* electron-impact cracking of WFCl₅ gas to WCl₅⁺ + F + 2e⁻: PBE0-D3(BJ)//ωB97X-D3(BJ) (remark: not checked against measurements) thermochemical threshold at 0 K 12.26 eV
* an isolated pair of neutral Sb and Xe atoms, lowest electronic state found, spin-unrestricted: scalar-relativistic ωB97M-V (remark: unlike r2SCAN's) number of excess majority-spin electrons at a distance of 0.35 Å 1, number of excess majority-spin electrons at a distance of 0.7 Å 3, number of excess majority-spin electrons at a distance of 2.8 Å 1
* surface of dried amorphous SiO₂, with exposed Si atoms under strain and 1.4 free OH per square nanometre, C atom (bonded to 2 N, and to Si of the surface) of intact adsorbed 1,3-dimethylimidazol-2-ylidene, adsorption density 0.69 nm⁻²: r2SCAN ΔSCF on r2SCAN+rVV10 geometries (remark: not checked against measurements; one small patch, and a learned potential made the glass; the surface is metastable, as it has a lower form) core-level C 1s binding-energy shift (relative to C bonded to 2 N in gaseous IMe) 2.32 eV, initial-state part of the C 1s shift (relative to C bonded to 2 N in gaseous IMe) 3.13 eV, final-state (screening) part of the C 1s shift (relative to C bonded to 2 N in gaseous IMe) -0.81 eV
* InGaZnO4 [P2/m], W on In's site next to a vacancy of Ga, Ga and Zn ordered in rows, charge +1, spin 1/2, on the In site with 6 O at a mean 2.19 Å, about C1 symmetry, nucleus: In with 6 O at 2.14 to 2.21 Å, 4.85 Å from the atom with the most spin: hybrid DFT (HSE06) (remark: not fully relaxed) e²Qq/h of ¹¹⁵In 207 MHz, electric field gradient asymmetry parameter 0.28, net unpaired spin inside the atomic Voronoi polyhedron 0.000 electrons
* ZB AsGa, phosphorus substitutional on gallium, μ_tot(q = +2) = 0 μB, μ_tot(q = +1) = 1 μB: HSE06 + one-dimensional multiphonon theory (remark: from an extrapolated curve; other routes probably dominate; such values missed their lab check badly, and real capture can be far faster) electron-capture cross section of the +2 charge state at room temperature, direct multiphonon process 3.8e-17 cm², electron-capture cross section of the +2 charge state at 150 K, direct multiphonon process 1.4e-18 cm², electron-capture cross section of the +2 charge state at 450 K, direct multiphonon process 2.8e-16 cm², nonradiative electron capture coefficient at room temperature, direct multiphonon emission, for a center initially in charge state +2 1.8e-09 cm³/s, thermal activation energy of σn near 300 K, electron capture at q = +2 0.13 eV
* reaction Al(CH₃)₂Cl(g) + SiH₃N(CH₃)₂(g) → Al(N(CH₃)₂)(CH₃)₂(g) + SiH₃Cl(g) (ligand exchange): PW6B95-D3(BJ)//ωB97X-D3(BJ) (remark: not checked against measurements) enthalpy of reaction at 298 K 33.2 kJ mol⁻¹
* gas-phase ligand exchange Ni(CH2CHCH2)Cp + SiH3N(CH3)2 → Ni(N(CH3)2)Cp + SiH3CH2CHCH2: ωB97M-V//ωB97X-D3(BJ) Eckart transmission coefficient κ at 100 °C (highest TS, triplet pathway) 1, Eckart transmission coefficient κ at 200 °C (highest TS, triplet pathway) 1, Eckart transmission coefficient κ at 300 °C (highest TS, triplet pathway) 1, Eckart transmission coefficient κ at 400 °C (highest TS, triplet pathway) 1
* bixbyite In₂O₃ [Ia3̄], complex formed by an indium monovacancy and the hydrogen interstitial, charge -1, spin 1/2, on the In site with 6 O at a mean 2.19 Å, about C1 symmetry, nucleus: O with 1 H at 2.05 Å and 3 In at 2.14 to 2.15 Å, 2.98 Å from the atom with the most spin: hybrid DFT (HSE06) (remark: this charge is never the stable one) ¹⁷O HFC principal value Aii (lowest in magnitude) -0.13 MHz, oxygen-17 hyperfine interaction tensor eigenvalue with the middle absolute value 0.25 MHz, principal component of A(¹⁷O) with the largest absolute value -13.6 MHz, core contribution to the ¹⁷O Fermi contact term 3.58 MHz
* alpha-Al₂O₃ [R3̄c], iridium interstitial, total magnetic moment 0 μB for q = +3 and 1 μB for q = +2, metastable configuration at q = +2: DD-r2SCAN (remark: the same atoms are lower as another defect; such values missed their lab check) E_rel (q = +3, from the q = +2 geometry) 1.98 eV, Huang–Rhys factor for lattice relaxation after the charge-state change +2 → +3, evaluated in charge state +3 29, effective phonon energy at charge +3, +3/+2 configuration coordinate 62 meV, E_rel (q = +2, from the q = +3 geometry) 1.97 eV, Huang–Rhys factor for lattice relaxation after the charge-state change +3 → +2, evaluated in charge state +2 32, effective phonon energy at charge +2, +3/+2 configuration coordinate 55 meV
* He–Bi pair (neutral atoms, isolated), lowest-energy spin-unrestricted solution found: scalar-relativistic r2SCAN number of excess majority-spin electrons at a distance of 0.1 Å 1, number of excess majority-spin electrons at a distance of 0.125 Å 1, number of excess majority-spin electrons at a distance of 0.15 Å 1, number of excess majority-spin electrons at a distance of 0.2 Å 1, number of excess majority-spin electrons at a distance of 0.25 Å 1, number of excess majority-spin electrons at a distance of 0.3 Å 1
* the gas-phase reaction Cu(Me-amd) → CuH + CH3NC(CH3)NCH2, Me-amd: N,N'-dimethylacetamidinate: transition-state theory on CCSD(T)//PBE0-D3(BJ) with Lindemann falloff (remark: the same calculation in ωB97M-V missed its lab check on main-group rates; the saddle lies below the separated products) common logarithm of an upper bound to k in s⁻¹ at 300 °C, N₂ bath gas at 100 Pa 1.9
* Ti interstitial inside the layer of free-standing monolayer 2H-MoSe₂: hybrid DFT (HSE06) (remark: the same atoms are lower as another defect; such values missed their lab check) ε(+/0) − Ev 0.11 eV, Ec − ε(+/0) 1.87 eV, ε(+1/0) − E_vac -5.62 eV, ε(0/−) − Ev 1.76 eV, Ec − ε(0/−) 0.21 eV, ε(0/-1) − E_vac -3.96 eV
* RhCl adsorbed on Rh(211) precovered with 7.5 O per nm², 1.07 nm² cell: optB88-vdW//rev-vdW-DF2 (remark: the same calculation in rev-vdW-DF2 missed its lab check on clean surfaces; the layer rearranges into a higher form than its reference, and a lower one may exist) formation energy relative to Rh(s), HCl(g) and H₂(g) -0.60 eV, shift in adsorption energy vs. the clean surface (positive if weaker) 0.59 eV
* indium gallium oxide (amorphous, 3 In per 1 Ga), O atom (of a hydroxyl; neighbours In at 2.13 Å (which has 6 O), Ga at 2.20 Å (5 O), In at 2.25 Å (5 O); H at 0.972 Å; 0.97 Å from the defect) at interstitial H (charge +1; as a hydroxyl; nearest metals In at 2.8 Å, Ga at 2.9 Å, In at 2.9 Å, In at 3.1 Å and In at 3.1 Å): r2SCAN ΔSCF (remark: a learned potential made the glass; includes a lasting rearrangement of the glass; without the cell's charged background, about 0.2 eV higher per unit of positive charge) O 1s binding energy relative to the average for oxygen in the defect-free film 1.56 eV
* Pca2_1 Hf₀.₅Zr₀.₅O₂:Sc with 6.25% Sc on the cation sublattice and 1.56% compensating plus 1.56% uncompensated V_O on the O sublattice, 0 GPa, Hf₁₅Zr₁₅Sc₂O₆₂ quasirandom supercell, single configuration: hybrid DFT (HSE06) (remark: not checked against measurements) εr^S (static, mean) 22.6, average high-frequency dielectric constant ε∞ 4.67, static relative permittivity εr along the long axis a at constant strain 19.7, strain-clamped static dielectric constant εbb 23.6, clamped static relative permittivity along the polar axis c 24.4
* a (001) superlattice of anatase TiO2 and HfO2, 3 and 1 cation planes in turn, stress-free, space group C2: DFT-PBEsol (remark: not checked against measurements) lowest non-acoustic phonon frequency at the gamma point (24-atom cell, LO-TO splitting omitted) 41 cm⁻¹, highest Γ-point optical phonon frequency (24-atom cell, without LO-TO splitting) 875 cm⁻¹
* gas-phase reaction CH3C(CH3)NH → CH3CNH + CH3: r2SCAN+rVV10//PBE0-D3(BJ) reaction enthalpy at 298 K 340.9 kJ mol⁻¹
* Cl-terminated Si(100)-(2×1) (one Cl per dimer atom), surface Cl atom (bonded to Al of the adsorbate; 2.5 Å above the adsorbate-free surface's top heavy atom) beside reacted AlMe2(OiPr) (split into C4H10AlClO (with Cl from the slab, with no bond to the surface) and CH3 (on Si)), adsorption density 0.85 nm⁻²: r2SCAN ΔSCF on r2SCAN+rVV10 geometries (remark: its lab check passed, but had no case like this; other products may be lower) Cl 2p3/2 BE (vs. E_vac of the adsorbate-free surface, one-point calibration to experiment) 204.35 eV
* amorphous 2:2:1 indium-gallium-zinc oxide, hydroxyl's O at interstitial H (charge -1; with two electrons trapped on metals): r2SCAN ΔSCF (remark: a learned potential made the glass; some sites may ionize in a larger cell; some sites aren't minima in HSE06; some sites include a lasting rearrangement of the glass; most sites are probably less stable than at charge +1) 1σ spread of the O 1s core-level binding-energy shift over 32 sites 0.49 eV
* a Si dangling bond (backed by three N) near the interface of SiO2 on Si3N4, 6.8 Å into the amorphous Si3N4 from interface 1: hybrid DFT (HSE06) (remark: one site in one model; this method missed its lab check) 29Si isotropic hyperfine interaction at the main spin-bearing atom, charge state 0 -978.0 MHz
* H₂ on clean RuAl(110), molecularly adsorbed at 1.00 per nm²: RPBE (remark: the same calculation in r2SCAN+rVV10 missed its lab check; partly dissociated, with a bond stretched by over 18%) ΔE_ads (negative means binding) -0.58 eV
* Ar–Re pair (neutral atoms, isolated), zero of energy at infinitely separated atoms, lowest electronic state obtained: scalar-relativistic CCSD(T) (remark: not checked against measurements; lacks spin-orbit coupling, which matters here) E_int at R = 2.8 Å 0.418 eV, E_int at R = 3 Å 0.237 eV, E_int at R = 3.25 Å 0.104 eV, E_int at R = 3.5 Å 0.035 eV
* O interstitial in amorphous Ga-Zn-O (Ga:Zn = 1:2), site relaxing to a peroxide at q = 0, d(O–Ga) = 1.89 Å and d(O–Zn) = 2.03 Å on the first O, d(O–Zn) = 2.05, 2.23, 2.24 Å on the second: hybrid DFT (HSE06) (remark: a learned potential made the glass; not checked against measurements, and a related check on crystals missed; one site in one model) ε(0/2−) − Ev 1.39 eV
* the reaction C2H2* → 2 CH* on Si-terminated MnP-type RhSi(011) (axes b < a < c): optB88-vdW//rev-vdW-DF2 (remark: the same calculation in rev-vdW-DF2 missed its lab check) Ea from the adsorbed reactant 2.51 eV, energy of the activated complex relative to the reactant in the gas phase 0.37 eV